First-principles data

| Formula | Space group | System | Theory | Remark | Result |
|---|---|---|---|---|---|
| tetragonal Sn3Pd12Sc | P4/mmm | - | r²SCAN | doubtful: the average over energy may be far from the value at the Fermi level itself, and can even change the other way | density of electronic states g(E) within roughly 0.4 eV on either side of the Fermi level 0.392 states/eV per atom |
| HfPtSe3Te | C2/m | sheet, 1 layer | rev-vdW-DF2 | - | density of electronic states g(E) within roughly 0.2 eV on either side of the Fermi level 0.302 states/eV per atom |
| W4MoS6Te4 | Cm | sheet, 1 layer | DFT-LDA | doubtful | ionization potential (IP) 5.08 eV |
| TiTaMo4 | Cmmm | - | r²SCAN | - | density of electronic states g(E) within roughly 0.4 eV on either side of the Fermi level 0.617 states/eV per atom |
| orthorhombic Cu6ZrHf | Pmm2 | neutral zirconium vacancy defect (Vac_Zr), 32-site supercell, all Δμ = 0 relative to the elemental phases | HSE | doubtful: it includes the strain energy of another functional's geometry | formation enthalpy 2.20 eV |
| rhombohedral In2YRbI6 | R3 | - | DFT-LDA | - | electron effective mass 1.50 m0 |
| o-lutetium manganite | - | manganese-site lead (Pb_Mn), 25% Pb-doped | TASK | - | total spin moment m_s of the cell 11 μB; maximum local spin moment 3.801 μB |
| (10-10)-oriented trigonal IrLa2 surface | P-3m1 | 10.9 Å thick film | HSE | - | work function 2.59 eV |
| cubic Bi3Mg4 | I-43d | neutral bismuth vacancy defect (Vac_Bi), in the bismuth-rich limit, using a cell of 28 atoms | r2SCAN+SOC | doubtful: it includes the strain energy of another functional's geometry | formation enthalpy 0.73 eV |
| (010)-oriented monoclinic AlWO4 surface | P21/c | 9.0 Å thick film | r²SCAN | - | density of electronic states g(E) within roughly 0.2 eV on either side of the Fermi level 0.402 states/eV per atom |
| cubic GaNiRuMg | F-43m | neutral nickel on the ruthenium site (Ni_Ru), 32-site supercell, all Δμ = 0 relative to the elemental phases | DFT-LDA | doubtful: it includes the strain energy of another functional's geometry | formation enthalpy -0.62 eV |
| (0001)-oriented rhombohedral Cu2NiMg4 surface | R-3m | 21.0 Å thick film | HISS | - | work function 3.39 eV |
| Hf2TiN3 | P21/m | - | HSE | - | theoretical energy band gap 0.00 eV |
| tetragonal CuIr3Hf4 | I4/mmm | iridium-site nickel (Ni_Ir) (8-fold site), site fraction 1/12 | r²SCAN | - | cell parameter a 4.614 Å; c lattice constant 12.99 Å; mean dopant-site bond length (CN = 8) 2.781 Å; per-atom volume change ΔV/V_0 -0.733 % |
| TaMoRuCo5 | Amm2 | - | SOGGA | - | density of electronic states g(E) within roughly 0.4 eV on either side of the Fermi level 0.971 states/eV per atom |
| (100)-oriented tetragonal Sn4PSe3 surface | I4/mmm | 11.6 Å thick film | HISS | - | work function 4.48 eV |
| (001)-oriented tetragonal CuIrRu surface | P4/nmm | 10.8 Å thick film | PBEsol+DMFT | - | largest paramagnetic-state d-shell local moment at long times 0.286 μB; largest instantaneous d-shell magnetic moment 1.644 μB; quasi-particle mass in units of the bare band mass 1.196 |
| ZrHfS2Se2 | - | two-dimensional crystal | HSE | - | E_vac − E_CBM 4.85 eV |
| (110)-oriented tetragonal ZnPt5Rh4 surface | P4/mmm | 7.7 Å thick film | HSE | - | theoretical energy band gap 0.00 eV |
| tetragonal Cu3CoTi4 | I4mm | neutral titanium vacancy defect (Vac_Ti) (site 2 of 3), 32 atoms per supercell | HSE | - | density of electronic states g(E) within roughly 0.4 eV on either side of the Fermi level 0.533 states/eV per atom |
| orthorhombic Ti3Nb2ZrGe2Si | Amm2 | - | GGA-PBEsol | - | theoretical energy band gap 0.00 eV |
| D019 Co3W | - | tungsten-site silver (Ag_W), site fraction 1/6 | PBEsol+DMFT | - | largest paramagnetic-state d-shell local moment at long times 0.398 μB; largest instantaneous d-shell magnetic moment 1.504 μB |
| tetragonal Cu2MoTi5 | I4/mmm | - | DFT-LDA | doubtful: it includes the strain energy of another functional's geometry | enthalpy of formation -0.07 eV/atom |
| (100)-oriented tetragonal Ta3Ge2 surface | P4/mbm | 13.6 Å thick film | HSE | - | density of electronic states g(E) within roughly 0.2 eV on either side of the Fermi level 0.325 states/eV per atom |